ordered CdSe0.25S0.75 in No. 38; MACE-MPA-0 (machine-learned potential); energy of mixing from CdS and CdSe in the P42/mnm structure 5.467 meV/atom
ordered CdSe0.75S0.25 in No. 38; Stillinger-Weber (force field); energy of mixing from CdS and CdSe in the P42/mnm structure 3.431 meV/atom